First-principles data

compound	symmetry	method	lattice thermal conductivity along a at 300 K by the Boltzmann equation in r2SCAN [W/(m K)]	lattice thermal conductivity along b at 300 K by the Boltzmann equation in r2SCAN [W/(m K)]	lattice thermal conductivity along c at 300 K by the Boltzmann equation in r2SCAN [W/(m K)]	free path beyond which half of the heat is carried at 300 K by the Boltzmann equation in r2SCAN [nm]	mean lattice thermal conductivity with one isotope of each element at 300 K by the Boltzmann equation in r2SCAN [W/(m K)]	share of the heat-carrying phonons' scattering that is by four-phonon collisions at 300 K by the Boltzmann equation in r2SCAN [%]
ZnThN2	Pnma	r²SCAN	4.80	7.66	5.38	40.3	6.00	5.3
AlCdCuTe3	Cm, No. 8	r²SCAN+rVV10	4.98	6.36	5.21	135.4	5.61	18.1
tetragonal YOF	-	r²SCAN	6.80	6.80	3.84	4.1	5.82	9.0
ordered ZnSiSb0.5As1.5	C2, No. 5	r²SCAN	16.42	15.81	17.38	229.7	17.08	9.6